DFT results

[PBEsol ΔSCF on r2SCAN+rVV10 geometries] hydroxyl-covered wurtzite-type ZnO(0001) bearing 5.6 bridge-bonded OH groups per square nanometer, surface Zn atom (bonded to 3 O, and to Cl of the adsorbate; 1.4 Å below the adsorbate-free surface's top heavy atom; Zn-O 1.95 to 1.97 Å, Zn-adsorbate Cl 2.44 Å) beside intact adsorbed HfCl4, at a coverage of 0.92/nm² (remark: its lab check passed, but had no case like this; the slab has an unscreened polarization field; the slab's own field lowers the top's lines by roughly 0.2 eV against the substrate's; a bond of the surface opens): Zn 2p3/2 core-level shift with respect to the substrate line = 0.67 eV